Simulation summary

Formula	Space group	Theory	Remark	Average electron effective mass [m_e]
Cs2K3NaH4F2	C2, no. 5	PBEsol	-	0.75
In3Ga3SbAs5	Pmm2	HISS+SOC	-	0.05
K2CdSiTe4	I-42m, no. 121	WC	-	0.32
CsVOBrCl3	P1, no. 1	r²SCAN	doubtful	3.04
BaMgTe2	R-3m, no. 166	r²SCAN	-	0.40
AgAlSnS4	I-4, no. 82	PBEsol	-	0.24
Mg2CdZnS4	I-42m, no. 121	TASK	-	0.29
MgSc2HfO6	R-3, no. 148	HSEsol	doubtful	2.61
Cu2MgSiS4	Pc	r²SCAN	-	0.27
Sr3Al2O6	I4/mmm, no. 139	PBEsol	-	0.55
Cd3Mg2STe4	R3m, no. 160	HSE06	-	0.17
Mg2YSbO6	R-3, no. 148	LDA	-	0.41
Ba2GeSe4	Ama2, no. 40	PBEsol+D3(BJ)	-	0.39
Na2GaF5	P4/mmm, no. 123	HSE06	-	0.58
Bi2SbAsSe2Te4	Pm, no. 6	r²SCAN+D3(BJ)	-	0.15
YInGaAlP4	Pm, no. 6	HSE06	-	0.21